## amorphous InGaZnO4 generated with a cooling rate of 270 K/ps, Zn atom (bonded to 4 O; 3.99 Å from the defect) at interstitial H (charge +1; as a hydroxyl; nearest metals Zn at 2.6 Å, In at 2.6 Å, In at 2.7 Å, Ga at 3.4 Å and Ga at 3.4 Å)
LAK on r2SCAN geometries results
remark: such values missed their lab check; a learned potential made the glass
C_Q (e²qQ/h) of ⁶⁷Zn: 10.7 MHz